Calculated properties

| Crystal | System | Functional | Remark | Result |
|---|---|---|---|---|
| reaction Rh(EtCp)(chd)* + H* → Rh(chd)* + EtCpH* on Rh(211) precovered with 11.2 H per nm² | 1.78 nm² cell, EtCpH: 1-ethylcyclopentadiene, chd: 1,3-cyclohexadiene | harmonic transition-state theory on r2SCAN+rVV10//rev-vdW-DF2 | the same calculation in rev-vdW-DF2 missed its lab check on clean surfaces' barriers; an earlier saddle may be higher; the slab's lower magnetic state isn't used; may be too fast, as any rise to the separated fragments isn't counted | log10 k_fwd (s⁻¹ per site, unit coverages) at 200 °C 5.7; log10 k_fwd (s⁻¹ per site, unit coverages) at 300 °C 7.2; log10 k_fwd (s⁻¹ per site, unit coverages) at 400 °C 8.3 |
| the reaction Ir(acac)(CO)2* → Ir(CO)2* + acac* on Ir(111) precovered with 6.2 CH3 per nm² | 1.61 nm² cell, acac: acetylacetonate | harmonic transition-state theory on RPBE//rev-vdW-DF2 | DFT didn't follow the whole path; may be too fast, as any rise to the separated fragments isn't counted; the reactant is unbound in this method, so this means little | log10 of the forward rate constant in s⁻¹ at 200 °C -17.9; log10 of the forward rate constant in s⁻¹ at 300 °C -12.5; log10 of the forward rate constant in s⁻¹ at 400 °C -8.7 |